Calculated properties

Task: estimate the DFT-PBEsol result for MgPb₂SnSe₄ (space group P2/m).
Answer: bulk modulus 56 GPa

Q: What does MACE-MPA-0+D3(BJ) (machine-learned potential) give for HOF (space group P2₁2₁2₁) (at 3 GPa) (remark: doubtful: it relaxed to a cell whose proportions differ from the given one's by over 8%; without LO-TO splitting)?
A: The highest-frequency Γ mode without LO–TO splitting is 2924 cm^-1.

Task: estimate the DFT-r2SCAN result for Rh₆CuNiAl₄ (space group I4/mmm) (biaxial ε∥ = -2.25%, (100) plane).
Answer: average volume per atom 12.6 Å3/atom

Q: What does DFT-r2SCAN give for Ga₃PBi₂ (space group P3m1)?
A: The crystallographic density Dx is 6.532 g/cm^3, the average nearest-neighbor distance is 2.551 Å, the lattice parameter along the a axis is 4.281 Å, the lattice constant c is 10.54 Å and the avg. NN distance at the Bi site (4 neighbors) is 2.694 Å.